CuNiLa2 (Amm2) / DFT-PBEsol (remark: without LO-TO splitting) / highest zone-center phonon 152 cm⁻¹